First-principles data

compound & method & remark & thermochemical threshold Eth(0 K) [eV] \\
\hline
the gas-phase dissociative ionization e⁻ + InCl2(OPh) → InCl(OPh) + Cl⁺ + 2 e⁻ & ωB97M-V//ωB97X-D3(BJ) & not checked against measurements & 16.68 \\
gas-phase reaction e + SOF2 → SF2 + O⁺ + 2e & ωB97M-V//ωB97X-D3(BJ) & not checked against measurements & 19.28 \\
electron-impact fragmentation of AsH(CF3) gas into the positive ion AsH⁺ and the negative ion CF3⁻ & r2SCAN-D4//ωB97X-D3(BJ) & not checked against measurements & 10.69 \\
gas-phase dissociative electron attachment e⁻ + SiMeEt → SiEt + CH3⁻ & ωB97M-V//ωB97X-D3(BJ) & not checked against measurements & 3.18 \\